Calculated properties

With SOGGA, we obtain for AsOYZn (11-20) (space group R-3m, #166) (film 9.8 angstroms in thickness) an E_vac − E_CBM of 3.05 eV. With DFT-HSE06, we obtain for MgCd2Zn3Te6 (space group Pmm2) a calculated largest eigenvalue gap in the neighborhood of the Fermi level of 1.968 eV and a calculated gap between the highest occupied and lowest unoccupied levels of 1.968 eV. Calculations on Hg3STe2 (010) (space group Cmc2_1, #36) (film 3.8 angstroms in thickness) with TASK yield an E_vac − E_CBM of 3.77 eV. Calculations on Ag4Pd3 (100) (space group Immm, #71) (film 5.6 angstroms in thickness) with HSEsol (remark: doubtful) yield a density of electronic states g(E) within roughly 0.2 eV on either side of the Fermi level of 0.218 states/eV per atom. With MS-PBEl, we obtain for a neutral Nb vacancy in Nb2W5Mo5 (space group C2/m) (36-atom cell, from the pure elements) (remark: doubtful: it includes the strain energy of another functional's geometry) a ΔEf of 4.15 eV. With DFT-PBEsol, we obtain for As2C2HfTi3 (11-20) (space group P3m1, #156) (film 4.8 angstroms in thickness) a work function of 3.98 eV. With DFT-r2SCAN, we obtain for the (110) surface of Ti2TaZn (space group P4/mmm) (9.1 Å film) (remark: doubtful: the cells may differ in a second way, such as a distortion that only some of them made, so their differences needn't come from the stated change) a work function of 4.37 eV. Calculations on ordered Rb0.6Li0.4I (space group Immm, #71) with DFT-HSE06 yield a calculated largest eigenvalue gap in the neighborhood of the Fermi level of 4.445 eV and a calculated gap between the highest occupied and lowest unoccupied levels of 4.445 eV.